## O vacancy with added N near the amorphous Al2O3/amorphous InGaZnO4 interface, distance from interface 1 into the amorphous Al2O3: 2.0 Å
hybrid DFT (HSE06) results
remark: one site in one model; shallow levels aren't counted; the defect moves or rebonds away from this site; includes a wider rearrangement of the stack; a more oxidized form may be more stable
equilibrium charge state for E_F = E_VBM of a-InGaZnO4: 5 e

## O vacancy with added H near the amorphous SiO2/amorphous InGaZnO4 interface, distance from interface 2 into the amorphous SiO2: 5.6 Å
DFT (r2SCAN) results
remark: one site in one model; shallow levels aren't counted; the passivant doesn't stay bonded at the defect
equilibrium charge state for E_F = E_VBM of a-InGaZnO4: 3 e
stable defect charge for the Fermi level at the bottom of the conduction band of amorphous InGaZnO4: 1 e